Calculated properties

Within PBEsol on r2SCAN geometries, Ti-site Hf at the energy barrier top for 1/2[1-10] shear on (110) in cubic titanium(III) nitride (TiN) in Fm-3m (remark: not checked against measurements) is found to have a segregation energy at the site closest to the fault plane (negative = bound) of 0.062 eV and a minimum segregation energy among sites near the fault, negative if attractive of 0.026 eV.